Simulation summary

compound, space group, case, method, remark, result
alpha-quartz SiO2, P3221, "interstitial K, charge 0, spin 1/2, about C1 symmetry, nucleus: O with 2 Si at 1.59 to 1.72 Å and 1 K at 2.46 Å, 1.72 Å from the atom with the most spin", DFT-HSE06, this charge is never the stable one, isotropic ¹⁷O hyperfine coupling a -25.1 MHz; axial ¹⁷O hyperfine coupling b (A∥ = a + 2b) -2.58 MHz; quadrupole coupling eQVzz/h of ¹⁷O -5.88 MHz; field-gradient asymmetry η 0.44; net spin on the atom (in its Voronoi cell) 0.021 electrons; net s spin on the atom (in its PAW sphere) 0.003 electrons
monoclinic hafnia, -, "S_O-Sr_Hf pair, charge +1, spin 1/2, on the O site with 3 Hf at a mean 2.08 Å, about C1 symmetry, nucleus: O with 1 S at 2.03 Å and 3 Hf at 2.15 to 2.21 Å, 2.03 Å from the atom with the most spin", r2SCAN on HSE06 geometries, this charge is never the stable one; in a test radical the isotropic part was over 25% off the all-electron value, isotropic ¹⁷O hyperfine coupling a -59.5 MHz; axial ¹⁷O hyperfine coupling b (A∥ = a + 2b) -35.6 MHz
HZO, "Pc, no. 7", "Ga_Hf-W_Hf pair, polar orthorhombic phase, Hf and Zr in alternate (001) planes, charge -2, spin 3/2, about C1 symmetry, nucleus: O with 1 Hf at 2.03 Å and 2 Zr at 2.03 to 2.15 Å, 2.86 Å from the atom with the most spin", DFT-HSE06, -, isotropic ¹⁷O hyperfine coupling a -8.58 MHz; axial ¹⁷O hyperfine coupling b (A∥ = a + 2b) -0.93 MHz; quadrupole coupling eQVzz/h of ¹⁷O 0.83 MHz; field-gradient asymmetry η 0.82; net spin on the atom (in its Voronoi cell) 0.035 electrons; net s spin on the atom (in its PAW sphere) 0.003 electrons
Si2N2O, Cmc21, "Al on Si's site next to Al on Si's site, charge -1, spin 1/2, about C1 symmetry, nucleus: O with 2 Si at 1.62 to 1.63 Å, 2.71 Å from the atom with the most spin", PBEsol on HSE06 geometries, -, isotropic ¹⁷O hyperfine coupling a -2.06 MHz; axial ¹⁷O hyperfine coupling b (A∥ = a + 2b) -5.15 MHz; quadrupole coupling eQVzz/h of ¹⁷O -4.89 MHz; net spin on the atom (in its Voronoi cell) 0.030 electrons
hexagonal lanthana, -, "F_O-Zr_La pair, charge +1, spin 1/2, on the O site with 6 La at a mean 2.73 Å, about C1 symmetry, nucleus: O with 1 Zr at 2.16 Å and 3 La at 2.49 to 2.64 Å, 2.16 Å from the atom with the most spin", PBEsol on HSE06 geometries, -, isotropic ¹⁷O hyperfine coupling a -11.7 MHz; axial ¹⁷O hyperfine coupling b (A∥ = a + 2b) -1.35 MHz; quadrupole coupling eQVzz/h of ¹⁷O -0.72 MHz; net spin on the atom (in its Voronoi cell) 0.019 electrons
α-aluminum oxide, -, "Ca_Al-Ca_Al pair, charge -1, spin 1/2, about C1 symmetry, nucleus: O with 2 Al at 1.85 to 1.92 Å and 2 Ca at 2.12 to 2.22 Å, with the most spin", r2SCAN on HSE06 geometries, in a test radical the isotropic part was over 25% off the all-electron value, isotropic ¹⁷O hyperfine coupling a -86.8 MHz; axial ¹⁷O hyperfine coupling b (A∥ = a + 2b) -76.6 MHz
rutile germania, "P42/mnm, no. 136", "Fe_Ge center, charge -1, spin 5/2, about D2h symmetry, nucleus: O with 3 Ge at 1.87 to 1.89 Å, 4.37 Å from the atom with the most spin, mean of 2 alike", r2SCAN on HSE06 geometries, in a test radical the isotropic part was over 25% off the all-electron value, isotropic ¹⁷O hyperfine coupling a -2.11 MHz; axial ¹⁷O hyperfine coupling b (A∥ = a + 2b) -0.29 MHz
HfSiO4, I41/amd, "F on O's site next to Ti on Hf's site, charge -1, spin 1, about Cs symmetry, nucleus: O with 1 Si at 1.61 Å, 1 Hf at 2.13 Å and 1 Ti at 2.26 Å, 2.26 Å from the atom with the most spin", DFT-HSE06, -, isotropic ¹⁷O hyperfine coupling a 3.77 MHz; axial ¹⁷O hyperfine coupling b (A∥ = a + 2b) 0.16 MHz; quadrupole coupling eQVzz/h of ¹⁷O -3.02 MHz; field-gradient asymmetry η 0.84; net spin on the atom (in its Voronoi cell) 0.028 electrons; net s spin on the atom (in its PAW sphere) -0.001 electrons
cubic magnesia, "Fm-3m, no. 225", "B_Mg-Li_Mg pair, charge +1, spin 1/2, about Cs symmetry, nucleus: O with 5 Mg at 2.01 to 2.06 Å, 3.07 Å from the atom with the most spin, mean of 2 alike", DFT-HSE06, "HSE06, which gave the structure, may spread the hole too far", isotropic ¹⁷O hyperfine coupling a -3.47 MHz; axial ¹⁷O hyperfine coupling b (A∥ = a + 2b) -6.07 MHz; quadrupole coupling eQVzz/h of ¹⁷O 0.92 MHz; field-gradient asymmetry η 0.84; net spin on the atom (in its Voronoi cell) 0.035 electrons; net s spin on the atom (in its PAW sphere) 0.001 electrons
monoclinic zirconium dioxide, "P21/c, no. 14", "C_O-N_O pair, charge +2, spin 1/2, on the O site with 3 Zr at a mean 2.09 Å and the O site with 3 Zr at a mean 2.09 Å, about C1 symmetry, nucleus: O with 3 Zr at 2.08 to 2.18 Å, 2.64 Å from the atom with the most spin", r2SCAN on HSE06 geometries, in a test radical the isotropic part was over 25% off the all-electron value, isotropic ¹⁷O hyperfine coupling a -2.41 MHz; axial ¹⁷O hyperfine coupling b (A∥ = a + 2b) -2.41 MHz
wurtzite ZnO, P63mc, "Cu on Zn's site next to a vacancy of O, charge 0, spin 1/2, about Cs symmetry, nucleus: O with 1 Cu at 1.91 Å and 3 Zn at 2.00 Å, 1.91 Å from the atom with the most spin", DFT-HSE06, this charge is never the stable one, isotropic ¹⁷O hyperfine coupling a -42.7 MHz; axial ¹⁷O hyperfine coupling b (A∥ = a + 2b) -19.0 MHz; quadrupole coupling eQVzz/h of ¹⁷O -2.34 MHz; field-gradient asymmetry η 0.02; net spin on the atom (in its Voronoi cell) 0.109 electrons; net s spin on the atom (in its PAW sphere) 0.006 electrons
anatase titania, "I41/amd, no. 141", "N_O-Y_Ti pair, charge -1, spin 1/2, about C2v symmetry, nucleus: O with 3 Ti at 1.84 to 2.01 Å, 3.91 Å from the atom with the most spin, mean of 2 alike", r2SCAN on HSE06 geometries, this charge is never the stable one; in a test radical the isotropic part was over 25% off the all-electron value, isotropic ¹⁷O hyperfine coupling a 2.36 MHz; axial ¹⁷O hyperfine coupling b (A∥ = a + 2b) 0.17 MHz
monoclinic gallium(III) oxide, -, "Ag_Ga center, charge +1, spin 1/2, on the Ga site with 6 O at a mean 2.00 Å, about C1 symmetry, nucleus: O with 2 Ga at 1.85 to 1.95 Å and 1 Ag at 2.15 Å, with the most spin", PBEsol on HSE06 geometries, -, isotropic ¹⁷O hyperfine coupling a -47.9 MHz; axial ¹⁷O hyperfine coupling b (A∥ = a + 2b) -45.4 MHz; quadrupole coupling eQVzz/h of ¹⁷O 6.25 MHz; net spin on the atom (in its Voronoi cell) 0.290 electrons
tetragonal zirconium orthosilicate, "I41/amd, no. 141", "P_Si center, charge 0, spin 1/2, about Cs symmetry, nucleus: O with 1 Si at 1.61 Å and 2 Zr at 2.19 Å, 2.19 Å from the atom with the most spin", r2SCAN on HSE06 geometries, this charge is never the stable one; in a test radical the isotropic part was over 25% off the all-electron value, isotropic ¹⁷O hyperfine coupling a 2.44 MHz; axial ¹⁷O hyperfine coupling b (A∥ = a + 2b) -1.01 MHz
bixbyite yttria, -, "Si_Y center, charge +2, spin 1/2, on the Y site with 6 O at a mean 2.28 Å, about C1 symmetry, nucleus: O with 3 Y at 2.23 to 2.34 Å, with the most spin", r2SCAN on HSE06 geometries, in a test radical the isotropic part was over 25% off the all-electron value, isotropic ¹⁷O hyperfine coupling a -86.1 MHz; axial ¹⁷O hyperfine coupling b (A∥ = a + 2b) -111 MHz
InGaZnO4, P2/m, "Co on Ga's site, Ga and Zn ordered in rows, charge -1, spin 3/2, about Cs symmetry, nucleus: O with 1 Ga at 1.85 Å, 2 Zn at 1.96 Å and 1 Co at 2.26 Å, 2.26 Å from the atom with the most spin", PBEsol on HSE06 geometries, -, isotropic ¹⁷O hyperfine coupling a -8.79 MHz; axial ¹⁷O hyperfine coupling b (A∥ = a + 2b) -3.28 MHz; quadrupole coupling eQVzz/h of ¹⁷O 3.15 MHz; net spin on the atom (in its Voronoi cell) 0.048 electrons